DFT results

monoclinic HfO2, Si_Hf-V_O complex, charge -1, spin 1/2, on the O site with 3 Hf at a mean 2.08 Å, about C1 symmetry, nucleus: O with 3 Hf at 2.04 to 2.14 Å, 2.88 Å from the atom with the most spin by hybrid DFT (HSE06) => a_iso(¹⁷O) -15.8 MHz, axial component of the ¹⁷O hyperfine tensor, (A∥ − A_iso)/2 -1.53 MHz, nuclear quadrupole coupling constant of ¹⁷O -0.85 MHz, quadrupolar asymmetry parameter ηQ 0.76, Voronoi atomic spin population ρ 0.023 electrons, s-projected spin magnetization within the atom's PAW sphere 0.002 electrons
alpha-quartz SiO2, C_Si-V_Si complex, charge -3, spin 1/2, about C1 symmetry, nucleus: O with 2 Si at 1.59 to 1.64 Å, 4.84 Å from the atom with the most spin by PBEsol on HSE06 geometries (remark: HSE06, which gave the structure, may spread the hole too far) => a_iso(¹⁷O) -18.7 MHz, axial component of the ¹⁷O hyperfine tensor, (A∥ − A_iso)/2 -3.58 MHz, nuclear quadrupole coupling constant of ¹⁷O -5.21 MHz, Voronoi atomic spin population ρ 0.022 electrons
alpha-Al2O3 (space group R-3c, no. 167), F_O-V_Al complex, charge -1, spin 1/2, about C1 symmetry, nucleus: O with 3 Al at 1.87 to 1.94 Å, with the most spin by hybrid DFT (HSE06) => a_iso(¹⁷O) -53.1 MHz, axial component of the ¹⁷O hyperfine tensor, (A∥ − A_iso)/2 -123 MHz, nuclear quadrupole coupling constant of ¹⁷O -13.2 MHz, quadrupolar asymmetry parameter ηQ 0.22, Voronoi atomic spin population ρ 0.795 electrons, s-projected spin magnetization within the atom's PAW sphere 0.012 electrons
monoclinic ZrO2, point defect V_O, charge -1, spin 1/2, on the O site with 4 Zr at a mean 2.21 Å, about C1 symmetry, nucleus: O with 3 Zr at 2.02 to 2.11 Å, 2.1 Å from the atom with the most spin by PBEsol on HSE06 geometries => a_iso(¹⁷O) 0.33 MHz, axial component of the ¹⁷O hyperfine tensor, (A∥ − A_iso)/2 -1.85 MHz, nuclear quadrupole coupling constant of ¹⁷O 0.36 MHz, Voronoi atomic spin population ρ 0.037 electrons
wurtzite ZnO, point defect As_O, charge +1, spin 1, about C1 symmetry, nucleus: O with 4 Zn at 1.94 to 1.99 Å, 3.3 Å from the atom with the most spin by hybrid DFT (HSE06) => a_iso(¹⁷O) -12.4 MHz, axial component of the ¹⁷O hyperfine tensor, (A∥ − A_iso)/2 -5.11 MHz, nuclear quadrupole coupling constant of ¹⁷O -0.79 MHz, quadrupolar asymmetry parameter ηQ 0.65, Voronoi atomic spin population ρ 0.062 electrons, s-projected spin magnetization within the atom's PAW sphere 0.003 electrons
InGaZnO4 (space group P2/m, no. 10), point defect Co_Ga, Ga and Zn ordered in rows, charge +1, spin 3/2, about Cs symmetry, nucleus: O with 1 Co at 1.84 Å, 1 Ga at 1.93 Å and 1 Zn at 2.04 Å, 1.84 Å from the atom with the most spin, mean of 2 alike by DD-PBE0 on HSE06 geometries (remark: the ground state is unsure) => a_iso(¹⁷O) -18.9 MHz, axial component of the ¹⁷O hyperfine tensor, (A∥ − A_iso)/2 -3.45 MHz, nuclear quadrupole coupling constant of ¹⁷O 5.42 MHz, Voronoi atomic spin population ρ 0.200 electrons